First-principles data

| formula | space group | functional | remark | result | measured |
|---|---|---|---|---|---|
| Li3 Ni5 O10 | C2/m, No. 12 | r2SCAN+U | the magnetic order is undecided | largest local moment 0.97 μ_B; saturation magnetisation μ_0M_s 0.07 T; ferromagnetic stabilization energy relative to the lowest competing magnetic order -5 meV per magnetic atom | - |
| Ge2 O4 Se3 Sr3 | R3m, No. 160 | HSE06 | - | calculated band gap 3.43 eV | band gap 2.96 eV (trigonal) |
| Fe2O(OH)2Cl2 | C2/m | r2SCAN+rVV10 | - | net spin moment 0.00 Bohr magnetons per atom | - |
| Ba1 Hf1 Te3 | P6_3/mmc, No. 194 | HSEsol | - | formation energy from the elements -1.33 eV per atom | - |
| Ba3 O5 Tl4 | P-3m1, No. 164 | DD-r2SCANH with spin-orbit coupling | - | difference between the lowest direct and fundamental band gaps (E_dir − Eg) in DD-r2SCANH 0.04 eV | - |
| B2 K2 O6 Ti1 | R-3m, No. 166 | r²SCAN | - | incompressibility 90 GPa | - |
| Br2 C1 Nb2 | P-3m1, No. 164 | rev-vdW-DF2 | - | density 6.40 g/cm³; energy relative to the most stable decomposition products 1 meV/atom; density of states at the Fermi level 0.28 per eV per atom | - |
| Ba1 Ge3 Ni5 | Cmcm, No. 63 | r²SCAN | - | net spin moment 0.00 Bohr magnetons per atom | - |
| Cs2 O4 Os1 | P-62m, No. 189 | r²SCAN | - | density 6.12 g/cm³; cohesive energy 4.51 eV per atom | - |
| Cu1 Mn1 Te2 | Pna2_1, No. 33 | r²SCAN | - | density 5.58 g/cm³; cohesive energy 3.20 eV per atom; density of states at the Fermi level 0.368 per eV per atom | - |
| 3R graphite (carbon) | - | HSE06 | - | calculated band gap 0.00 eV | C (diamond, Fd-3m): band gap 5.5 eV (298 K) |
| Cd4 Cs1 Sb3 | P4/mmm, No. 123 | r2SCAN+rVV10 | - | formation energy from the elements -0.28 eV per atom | - |
| Co3 Fe1 N1 | Pm-3m, No. 221 | r²SCAN | - | net spin moment 1.60 Bohr magnetons per atom | - |
| Co16 In8 Sc1 Zr7 | R3m, No. 160 | r²SCAN | - | formation energy from the elements -0.20 eV per atom | - |
| NaCa3TiO5 | C2/m | r²SCAN | - | largest local moment 0.63 μ_B; saturation magnetisation μ_0M_s 0.00 T; ferromagnetic stabilization energy relative to the lowest competing magnetic order -6 meV per magnetic atom | - |
| Co1 Fe1 Mn1 O4 | Imma, No. 74 | r2SCAN+U | - | largest local moment 3.68 μ_B; saturation magnetisation μ_0M_s 0.31 T; ferromagnetic stabilization energy relative to the lowest competing magnetic order -169 meV per magnetic atom | - |